## (130)-oriented S1 Se2 Tl2 surface (Cmc2₁)
r2SCAN+rVV10 results
surface energy: 0.32 J m-2

## ScRuZn2 (I4/mmm), (213) surface
r2SCAN meta-GGA results
surface energy: 1.75 J m-2

## (110)-oriented Ge1 Ti1 V6 surface (Pm3̄)
r2SCAN meta-GGA results
surface energy: 2.60 J m-2

## bismuth oxytelluride (Bi₂O₂Te) (I4/mmm), (103) slab
r2SCAN+rVV10 results
surface energy: 0.62 J m-2

## Sr2Nb2O7 (C2/m), (010) surface
r2SCAN meta-GGA results
surface energy: 0.71 J m-2

## (101̄3)-oriented C1 Re2 surface (P6₃/mmc)
r2SCAN meta-GGA results
surface energy: 3.96 J m-2

## (110)-oriented Hf1 O4 Zn2 surface (P4₁22)
r2SCAN meta-GGA results
surface energy: 1.16 J m-2

## (111̄)-oriented Ag1 Al1 S1 Se1 surface (Cc)
r2SCAN+rVV10 results
surface energy: 0.61 J m-2

## (013)-oriented Nb1 Ni1 Si1 surface (Pnma), nonmagnetic calculation
r2SCAN meta-GGA results
surface energy: 2.59 J m-2

## (100)-oriented Cu1 Ga1 Te3 Zn1 surface (Cm)
r2SCAN meta-GGA results
remark: may be polar
surface energy: 0.41 J m-2

## bismuth orthoniobate (BiNbO₄) (Pbcn), (111) slab
r2SCAN+rVV10 results
surface energy: 0.70 J m-2

## (110)-oriented Ca1 Rh1 Si2 surface (Cmcm)
r2SCAN meta-GGA results
surface energy: 1.13 J m-2